HSE06 predicts that a (11-20)-oriented surface of trigonal CaF6GaLi (space group #149) (7.6 Å thick layer) has an E_vac − E_CBM of 2.49 eV.
PBEsol+SOC gives Sb substituting for S (next to 1 Hf and 2 Zr) in HfZr3S4Se4 (space group P3) (1 in 12) (remark: doubtful) a net spin magnetic moment per cell of 0.445 μ_B, a largest on-site spin moment of 0.064 μ_B and a magnitude of the largest atomic orbital magnetic moment of 0.011 μ_B.
TASK gives a neutral magnesium vacancy defect in tetragonal AgMgPd2 (space group #123) (32-atom simulation cell) an average DOS within approximately ±0.4 eV of the Fermi level of 0.305 states/eV per atom.
PBEsol predicts that neutral titanium on the nickel site in tetragonal Al2NiTi (space group #123) (32-atom supercell, referenced to the pure elements) has a defect formation enthalpy ΔH_f of 2.07 eV.
PET-OMat-S (machine-learned potential) predicts that HfFe5 (space group F-43m) has a speed of sound (longitudinal, polycrystalline) of 5.065 km s⁻¹, a transverse elastic wave velocity in the polycrystal of 2.653 km s⁻¹ and a θ_D from elastic constants of 376.6 K.
PBEsol predicts that rhombohedral InSSc2 (space group #166) has a K_0 of 82 GPa.
HSE06 predicts that barium replacing strontium in trigonal CaGeSr (space group #157) (substitution level 1/9) has a theoretical energy gap between occupied and unoccupied states of 0.197 eV.
r2SCAN gives bromellite (BeO) a strong-absorption edge at α = 10 × 10⁴ cm⁻¹ of 8.746 eV, a reflectance (589 nm) of 6.535 %, a n(589 nm) of 1.687, an extinction coefficient k at 589 nm of 0.000, a n(193 nm) of 1.813 and an extinction coefficient k at 193 nm of 0.000. In experiments on it, the refractive index is 1.719 (bromellite (wurtzite type), at 589 nm).
PBEsol predicts that orthorhombic Co3Fe2Mn2 (space group #44) (remark: doubtful) has an E_f of 0.03 eV/atom.
rVV10 predicts that a sheet of GeP (space group R3m) (4 layers) has a cleavage energy of 0.42 J m⁻².
HSE06 predicts that Hf substituting for Ti in Ti2Mo3Si3 (space group C2/c) (1 in 8) (remark: doubtful: it includes the strain energy of another functional's geometry) has a substitutional energy of 0.36 eV.
rVV10 predicts that a neutral In vacancy (site 2 of 4) in In4Ga4SSe7 (space group Cm) (48-atom cell) (remark: doubtful: it relaxed to a cell whose proportions differ from the given one's by over 8%) has a net spin magnetic moment per cell of 0.121 μ_B and a largest on-site spin moment of 0.034 μ_B.
LDA gives a free-standing 2D crystal of monoclinic GaIn3Se4 (space group #6) (1-layer) (remark: doubtful) a directionally averaged hole effective mass (harmonic mean) of 5.014 m_e.
r2SCAN predicts that a (110)-oriented surface of tetragonal Sb2SiZn (space group #122) (10.7 Å thick layer) has an E_vac − E_CBM of 4.51 eV.
r2SCAN predicts that sodium replacing barium in scheelite-type BaMoO4 (space group #88) (substitution level 1/4) has a lattice parameter a of 5.591 angstrom, a length of lattice vector c of 12.47 angstrom, a mean distance between the dopant and its 8 nearest neighbours of 2.705 angstrom and a per-atom volume change ΔV/V_0 of -3.119 %.
r2SCAN gives a neutral silver vacancy defect (site 3 of 3) in tetragonal Ag5Cu (space group #123) (24-atom simulation cell) an average DOS within approximately ±0.4 eV of the Fermi level of 0.266 states/eV per atom.